Simulation summary

## clean Mo(110), N atom (bonded to 2 C and Zr, and to Mo of the surface; one of 3 alike) of intact adsorbed Zr(NEtMe)4, θ = 0.65 nm⁻²
r2SCAN on r2SCAN+rVV10 geometries results
Bader charge of N (ground state): -1.26 e
Bader charge of N (with the core hole, counting its charge): -1.21 e
adsorbate's gain of Bader electrons with the core hole (which overstates the charge transfer): 0.62
range of the initial-state N 1s shifts over the like atoms (highest less lowest): 0.15 eV

## hydroxylated ($\bar{1}$11) face of monoclinic-phase ZrO$_2$ bearing 4.5 bridging OH groups per square nanometer, N atom (bonded to 2 C and Zr) of intact adsorbed ZrCp(NMe2)3, θ = 0.75 nm⁻²
r2SCAN on r2SCAN+rVV10 geometries results
remark: partly dissociated, with a bond stretched by over 18%; a bond of the surface opens
Bader charge of N (ground state): -1.26 e
Bader charge of N (with the core hole, counting its charge): -1.20 e
adsorbate's gain of Bader electrons with the core hole (which overstates the charge transfer): 0.20